First-principles data

| formula | space group | system | measured | theory | remark | result |
|---|---|---|---|---|---|---|
| TiTaNi4 | F-43m | neutral Ti vacancy, 24-atom cell | - | DFT (PBE) | doubtful | net spin moment of the cell 0.001 μB; largest spin moment on one atom 0.000 μB |
| RuCuAl4 | R-3m | - | - | rev-vdW-DF2 | - | density of states within about 0.4 eV of the Fermi level 0.392 states/eV per atom |
| wurtzite ZnS(11-20) slab | P63mc | thickness t = 5.8 Å | - | r2SCAN meta-GGA | - | surface energy 0.54 J/m² |
| BiSI(010) slab | Pnma | thickness t = 4.2 Å | - | r2SCAN meta-GGA | doubtful: it includes the strain energy of another functional's geometry | surface energy 0.18 J/m² |
| BaHgO2 | R-3m | (11-20) surface, 4.2 Å film | - | DFT (PBE) | - | calculated band gap 2.60 eV |
| Co2ZrSi2 | I4/mmm | (100) surface, 3.7 Å film | - | rev-vdW-DF2 | doubtful: it includes the strain energy of another functional's geometry | surface energy 2.63 J/m² |
| YGa3N4 | P3m1 | - | - | DFT (PBEsol) | - | lattice constant a 3.308 Å; lattice constant c 10.86 Å |
| GaBP2(11-20) slab | P3m1 | thickness t = 3.5 Å | - | optB88-vdW | doubtful: it includes the strain energy of another functional's geometry | surface energy 0.66 J/m² |
| ZrTaSi2 | R-3m | Mo substituting for Zr, 1 in 7 | - | DFT (PBE) | - | density of states within about 0.4 eV of the Fermi level 0.457 states/eV per atom |
| ordered GeS0.5Se0.5 | Pmc21 | 2D sheet, 4 layers thick | - | HSE06@PBE | doubtful | electron affinity 3.25 eV |
| ordered NbS1.5Se0.5 | P3m1 | - | - | PBE+D3(BJ) | doubtful | density of states within about 0.4 eV of the Fermi level 0.685 states/eV per atom |
| RbK3Se2Br6Cl6 | R3m | - | - | r2SCAN+D3(BJ) | - | volume 29.0 Å³ per atom |
| Ta2O5 | C2/m | neutral missing Ta atom, 28-atom cell, O-rich growth conditions | - | MACE-MPA-0 (machine-learned potential) | - | formation energy 6.01 eV |
| Bi2PCl2I | Pmn21 | - | - | SevenNet-l3i5+D3(BJ) (machine-learned potential) | - | lowest optical phonon at the zone centre (negative if imaginary) 26.43 cm⁻¹ |
| NbWMo | - | (010) film, about 9 Å thick (on the ordered crystal's own axes), with Co for the outermost Mo | - | revPBE | - | density of states within about 0.2 eV of the Fermi level 1.010 states/eV per atom; spin polarisation near the Fermi level -1.24 %; largest spin moment on one atom 1.020 μB |
| Li2CuO2 | Immm | (010) surface, 7.4 Å film | - | SevenNet-l3i5 (machine-learned potential) | - | surface energy 0.56 J/m² |
| BiSeCl(010) slab | Pnma | thickness t = 8.3 Å | - | DFT-LDA | - | ionization energy 6.14 eV |
| FeB-type LaSi | - | neutral missing La atom, cell size N_atoms = 32 | - | DFT-LDA | doubtful: the average over energy may be far from the value at the Fermi level itself, and can even change the other way | density of states within about 0.4 eV of the Fermi level 0.769 states/eV per atom |
| Cu3In2GaSe6 | P-4m2 | neutral missing In atom, cell size N_atoms = 24 | - | DFT-LDA | doubtful | net spin moment of the cell 0.008 μB; largest spin moment on one atom 0.003 μB |
| ordered In0.2Al0.8P0.6As0.4(100) slab | Imm2 | thickness t = 4.0 Å | - | r2SCAN meta-GGA | - | ionization energy 5.78 eV |
| TiSiO4(010) slab | Cmmm | thickness t = 9.4 Å | - | r2SCAN meta-GGA | - | ionization energy 7.64 eV |
| rutile GeO2(100) slab | - | thickness t = 8.9 Å | bulk GeO2 (rutile, P42/mnm): band gap 4.6 eV | DFT (PBE) | - | calculated smallest direct gap 1.922 eV |
| γ-Y2Si2O7(010) slab | - | thickness t = 16.2 Å | - | DFT (PBEsol) | - | ionization energy 6.58 eV |
| HfTiN2 | P4/mmm | - | - | DFT (PBEsol) | - | density of states within about 0.2 eV of the Fermi level 0.392 states/eV per atom; mean Fermi velocity 7.679 10⁵ m/s |